## SrBi2S4 [R-3m], on the lattice of CaBi2S4
N12-SX results
calculated minimum direct band gap: 1.864 eV